formula & space group & theory & remark & result \\
\hline
MoZr4 & I4/m, tetragonal & r²SCAN & - & second-largest principal plasma energy ħω_p as a fraction of the largest 0.87; solar absorption efficiency of a flat surface 39 %; daylight transmittance at a film thickness of 10 nm 21 %; −ε′/ε″ (633 nm) 0.00; 633 nm reflectivity 52 %; polarised reflectance contrast ΔR at 633 nm 4 points \\
Cu5Be5Zn2 & P4mm & r²SCAN & - & second-largest principal plasma energy ħω_p as a fraction of the largest 1; solar absorption efficiency of a flat surface 19 %; daylight transmittance at a film thickness of 10 nm 59 %; −ε′/ε″ (532 nm) 0.59; 532 nm reflectivity 49 %; polarised reflectance contrast ΔR at 532 nm 14 points \\
Ti2Zr2LaBa3N8 & Pm, monoclinic & r²SCAN+rVV10 & - & second-largest principal plasma energy ħω_p as a fraction of the largest 0.84; solar absorption efficiency of a flat surface 76 %; daylight transmittance at a film thickness of 10 nm 74 %; −ε′/ε″ (1550 nm) 0.00; 1550 nm reflectivity 36 %; polarised reflectance contrast ΔR at 1550 nm 21 points \\
ordered ScTe0.5S0.5 & R3m, rhombohedral & r²SCAN & only rough, in a semimetal & second-largest principal plasma energy ħω_p as a fraction of the largest 1 \\
ordered Hf0.5Zr0.5 & P-6m2, hexagonal & r²SCAN & - & second-largest principal plasma energy ħω_p as a fraction of the largest 1; solar absorption efficiency of a flat surface 40 %; daylight transmittance at a film thickness of 10 nm 15 %; −ε′/ε″ (633 nm) 0.00; 633 nm reflectivity 59 %; polarised reflectance contrast ΔR at 633 nm 18 points \\
Sb4Te3 & R-3m, rhombohedral & r²SCAN+D4 & only rough, in a semimetal & second-largest principal plasma energy ħω_p as a fraction of the largest 1 \\
Bi5NiSrLi3 & P2_1/m, monoclinic & r²SCAN & - & second-largest principal plasma energy ħω_p as a fraction of the largest 0.97; solar absorption efficiency of a flat surface 28 %; daylight transmittance at a film thickness of 10 nm 62 %; −ε′/ε″ (633 nm) 3.18; 633 nm reflectivity 67 %; polarised reflectance contrast ΔR at 633 nm 73 points \\
AlPd2Sr2 & Immm, orthorhombic & r²SCAN & - & second-largest principal plasma energy ħω_p as a fraction of the largest 0.58; solar absorption efficiency of a flat surface 37 %; daylight transmittance at a film thickness of 10 nm 47 %; −ε′/ε″ (633 nm) 0.86; 633 nm reflectivity 61 %; polarised reflectance contrast ΔR at 633 nm 48 points \\
YGe3 & Cmcm, orthorhombic & r²SCAN & - & second-largest principal plasma energy ħω_p as a fraction of the largest 0.96; solar absorption efficiency of a flat surface 35 %; daylight transmittance at a film thickness of 10 nm 26 %; −ε′/ε″ (633 nm) 0.46; 633 nm reflectivity 67 %; polarised reflectance contrast ΔR at 633 nm 23 points \\
Ba3Hg5 & P63/mcm & r²SCAN & - & second-largest principal plasma energy ħω_p as a fraction of the largest 0.68; solar absorption efficiency of a flat surface 36 %; daylight transmittance at a film thickness of 10 nm 48 %; −ε′/ε″ (555 nm) 0.99; 555 nm reflectivity 60 %; polarised reflectance contrast ΔR at 555 nm 15 points \\
CuPd2Sr3 & P-3m1, trigonal & r²SCAN & - & second-largest principal plasma energy ħω_p as a fraction of the largest 1; solar absorption efficiency of a flat surface 44 %; daylight transmittance at a film thickness of 10 nm 35 %; −ε′/ε″ (633 nm) 0.39; 633 nm reflectivity 58 %; polarised reflectance contrast ΔR at 633 nm 0 points \\
PtPdIr & P4/nmm, tetragonal & r²SCAN+rVV10 & - & second-largest principal plasma energy ħω_p as a fraction of the largest 1; solar absorption efficiency of a flat surface 18 %; daylight transmittance at a film thickness of 10 nm 15 %; −ε′/ε″ (633 nm) 1.14; 633 nm reflectivity 80 %; polarised reflectance contrast ΔR at 633 nm 1 points \\